First-principles data

compound  space group  case  method  calculated VBM–CBM gap [eV]  expt.
Cu$_{2}$Pt$_{3}$W  P4/mmm  (101) surface, 10.7 Å thick film  DFT (r2SCAN)  0.0  -
AuI$_{4}$K$_{5}$  I4/mmm  (110) surface, 13.9 Å thick film  HSEsol  3.7  -
Ni$_{4}$P$_{2}$Ti  P4$_{2}$/mnm  (001) surface, 3.5 Å thick film  hybrid DFT (HSE06)  0.0  -
Bi$_{3}$O$_{2}$S$_{4}$Sb  Cm  -  evGW0@PBEsol  1.9  -
Au$_{5}$Pd$_{4}$  I4/mmm  (100) surface, 8.5 Å thick film  MS0  0.0  -
BrLuO  R$\bar{3}$m  -  r2SCAN+D4  4.3  -
AlRhRuTi  F$\bar{4}$3m  (110) surface, 4.3 Å thick film  DFT-PBEsol  0.0  -
Cu$_{2}$HgIn$_{2}$S$_{5}$  Cm  (010) surface, 5.9 Å thick film  HISS  0.7  -
Ir$_{2}$Mg$_{6}$Rh  -  (0001)-oriented film, ~8 Å thick, indexed on the ordered crystal's axes, outermost Mg replaced by In  optB88-vdW  0.0  -
Bi$_{2}$LiNa$_{5}$O$_{8}$  Cmmm  -  hybrid DFT (HSE06)  2.3  -
H$_{8}$SeSr$_{8}$Te$_{3}$  C2/m  -  hybrid DFT (HSE06)  2.5  -
InIr$_{8}$  I4/mmm  -  DFT (r2SCAN)  0.0  -
Se$_{5}$Sn  C2/m  atomically thin sheet, 4-layer stack  DFT (LDA)  0.4  -
PbSSnTe  Pmmm  -  HSE12s  0.0  -
BaPtTi  P4/nmm  -  r2SCAN+SOC  0.0  -
LaRhSr$_{2}$  R3m  -  N12  0.0  -
CCuNb$_{2}$S$_{2}$  P3m1  -  DFT (r2SCAN)  0.0  -
AlB2-type YB2  P6/mmm  -  HSEsol  0.0  band gap 0 eV (metallic, no gap)
CdHgMgS$_{4}$Zn  C2  -  AM05  1.5  -
Ba$_{2}$MnO$_{4}$S$_{2}$U  I4/mmm  -  r2SCANh  1.8  -
InNaO$_{6}$Si$_{2}$ clinopyroxene  -  (001) surface, 10.3 Å thick film  HISS  3.9  -
BaNb$_{2}$O$_{8}$Pb$_{2}$  R3m  -  hybrid DFT (HSE06)  4.9  -
CrBr2  P42/mnm  (001) surface, 3.7 Å film  HISS  3.7  -
PPtRu  F$\bar{4}$3m  (110) surface, 3.9 Å thick film  DFT (r2SCAN)  0.0  -
FePt$_{2}$W  I4/mmm  -  PBEsol+DMFT  0.0  -
beta-Cu$_{4}$Ti  -  (100) surface, 4.5 Å thick film  hybrid DFT (HSE06)  0.0  -
CoPd$_{2}$  C2/m  (001) surface, 17.8 Å thick film  HSE03  0.0  -
IrNi$_{5}$  P$\bar{6}$2m  (10$\bar{1}$0) surface, 15.0 Å thick film  HSE03  0.0  -
Ag$_{2}$F$_{8}$Sb  C2/m  (010) surface, 7.7 Å thick film  hybrid DFT (HSE06)  0.0  -
YRu4P2  P42/mnm  (001) surface, 3.7 Å film  HSE12s  0.0  -
As$_{2}$CoLaNi  I$\bar{4}$m2  (100) surface, 6.1 Å thick film  DFT-PBEsol  0.0  -
Au$_{3}$CuPd$_{2}$Sn$_{6}$  C2/m  (110) surface, 4.1 Å thick film  DFT-PBEsol  0.0  -